Computed values

olivine-type Cd₂GeO₄ / the study of doping limits (r2SCAN, against HSE06's band edges) / CBM energy minus n-type Fermi-level pinning energy -1.27 eV
AgMg4V3O12 [I-42d] / the study of doping limits (r2SCAN, against HSE06's band edges) / CBM energy minus n-type Fermi-level pinning energy 2.01 eV
CuInMo₂O₈ [No. 2] / the study of doping limits (r2SCAN, against HSE06's band edges) / CBM energy minus n-type Fermi-level pinning energy 1.20 eV
TlSrVO₄ [No. 19] / the study of doping limits (r2SCAN, against HSE06's band edges) / CBM energy minus n-type Fermi-level pinning energy 1.21 eV / p-type doping limit relative to the valence band maximum 1.15 eV
Mg3Zn5Pt4O16 [P2] / the study of doping limits (r2SCAN, against HSE06's band edges) / CBM energy minus n-type Fermi-level pinning energy 1.19 eV / p-type doping limit relative to the valence band maximum 0.89 eV / lower of the n-type and p-type doping limits 0.89 eV
CuHg₂AlTe₄ [No. 31] / the study of doping limits (r2SCAN+rVV10, against HSE06's band edges) / CBM energy minus n-type Fermi-level pinning energy 0.42 eV / p-type doping limit relative to the valence band maximum 0.03 eV
Rb₃Ta₃W₁₃S₃₂ [No. 187] / the study of doping limits (r2SCAN+rVV10, against HSE06's band edges) / CBM energy minus n-type Fermi-level pinning energy 0.79 eV / p-type doping limit relative to the valence band maximum 0.95 eV / lower of the n-type and p-type doping limits 0.79 eV
Cu₂ZnSiTe₃S [No. 8] / the study of doping limits (r2SCAN, against HSE06's band edges) / CBM energy minus n-type Fermi-level pinning energy 0.78 eV / p-type doping limit relative to the valence band maximum -0.16 eV
HfGeSe3 [Pnma] / the study of doping limits (r2SCAN+rVV10, against HSE06's band edges) / CBM energy minus n-type Fermi-level pinning energy 0.12 eV / p-type doping limit relative to the valence band maximum -0.09 eV / lower of the n-type and p-type doping limits -0.09 eV
Cu₃POSe₃ [No. 8] / the study of doping limits (r2SCAN, against HSE06's band edges) / CBM energy minus n-type Fermi-level pinning energy 1.21 eV
CdS₂ [No. 58] / the study of doping limits (r2SCAN+rVV10, against HSE06's band edges) / CBM energy minus n-type Fermi-level pinning energy 0.68 eV
CuHgInTe₃ [No. 8] / the study of doping limits (r2SCAN+rVV10, against HSE06's band edges) / CBM energy minus n-type Fermi-level pinning energy 0.13 eV / p-type doping limit relative to the valence band maximum -0.05 eV / lower of the n-type and p-type doping limits -0.05 eV
TlAsO₂ [No. 57] / the study of doping limits (r2SCAN+rVV10, against HSE06's band edges) / CBM energy minus n-type Fermi-level pinning energy 1.09 eV
NbO(PO₄) [No. 14] / the study of doping limits (r2SCAN, against HSE06's band edges) / CBM energy minus n-type Fermi-level pinning energy -0.91 eV
Si₂SeS₃ [No. 142] / the study of doping limits (r2SCAN, against HSE06's band edges) / CBM energy minus n-type Fermi-level pinning energy -0.52 eV
Ga₄SnSe₇ [No. 7] / the study of doping limits (r2SCAN+rVV10, against HSE06's band edges) / CBM energy minus n-type Fermi-level pinning energy 0.57 eV / p-type doping limit relative to the valence band maximum 0.49 eV / larger of the n-type and p-type doping limits 0.57 eV